First-principles data

r2SCAN+rVV10 gives rhombohedral CaSnO₃ (0001) covered by orthorhombic BiVO₄ (010) a work of separation of 0.55 J/m², a shortest distance across of 2.50 Å and an interface dipole of 0.70 eV.

r2SCAN+rVV10 gives P-3m1 CaI2(0001) on Imma MgB7(001) a work of separation of 0.20 J/m², a shortest distance across of 3.05 Å and an interface dipole of -0.75 eV.

r2SCAN+rVV10 predicts that Be (0001)/Si₃N₄ (101̄0) (β-silicon nitride structure) (remark: this method failed its lab check) has a work of separation of 1.90 J/m², a work of adhesion (at most twice the metal's surface energy) of 1.90 J/m² and a contact angle of 93 degrees.

r2SCAN+rVV10 predicts that hexagonal MoS₂ (0001) covered by SiC (111)B [F4̄3m] has a work of separation of 0.65 J/m², a shortest distance across of 2.28 Å and an interface dipole of 0.43 eV.

r2SCAN+rVV10 gives TiN (001)/NaCl (110) (rock salt structure) (remark: this method failed a lab check: a work of adhesion's change between two substrates) a work of separation of 0.40 J/m², a work of adhesion (at most twice the metal's surface energy) of 0.40 J/m² and a contact angle of 141 degrees.

r2SCAN+rVV10 gives I4/mcm Fe2B(101) on Pmn21 Cu3PSe4(110) (remark: this method failed a lab check: work of separation) a work of separation of 1.77 J/m².

r2SCAN+rVV10 predicts that monoclinic ZrS₃ (001) covered by trigonal Zr₅Te₆ (112̄0) (remark: this method failed a lab check: work of separation) has a work of separation of 1.39 J/m².

r2SCAN+rVV10 predicts that Rh (111)/LaOCl (001) (matlockite structure) (remark: this method failed a lab check: a work of adhesion's change between two substrates) has a work of separation of 0.65 J/m², a work of adhesion (at most twice the metal's surface energy) of 0.65 J/m² and a contact angle of 139 degrees.

r2SCAN+rVV10 predicts that cubic V (110) covered by cubic LuRh₂ (110) has a work of separation of 4.91 J/m², a shortest distance across of 2.35 Å and a contact potential of -0.64 eV.

r2SCAN+rVV10 gives K (110)/Ti-terminated Ti₂GaC (0001) (211 MAX structure) a work of separation of 1.06 J/m², a work of adhesion (at most twice the metal's surface energy) of 0.26 J/m², a contact angle of 0 degrees and a spacing of 3.34 Å.

r2SCAN+rVV10 gives Im-3m Fe(111) on Pnma MoGe2(001) a work of separation of 4.15 J/m², a shortest distance across of 2.39 Å and a contact potential of -0.39 eV.

r2SCAN+rVV10 gives tetragonal Ta₂B (101) covered by rhombohedral SrSn₂As₂ (0001) a work of separation of 2.09 J/m², a shortest distance across of 2.27 Å and a contact potential of 0.14 eV.